[transition-state theory on r²SCAN+rVV10] amorphous SiO2 with 4.1 OH per nm², (benzene)(1,3-cyclohexadiene)ruthenium adsorbed on a full inhibitor layer of (dimethylamino)trimethylsilane (bound by SiMe3(NMe2) + H* → SiC3H9* + C2H7N; 2.8 per nm²), less one molecule per cell,, 1.45 nm² cell (remark: not checked against measurements; one patch of a glass that a learned potential made; the slab has a lower form; with estimated vibrations): kB T² d ln k_des/dT for molecular desorption at 250 °C = 0.60 eV, base-10 logarithm of the Arrhenius A factor for non-dissociative desorption in s⁻¹ at 250 °C = 17.9, log10 of the molecular desorption rate constant in s⁻¹ at 150 °C = 10.8, log10 of the molecular desorption rate constant in s⁻¹ at 250 °C = 12.2, log10 of the molecular desorption rate constant in s⁻¹ at 350 °C = 13.1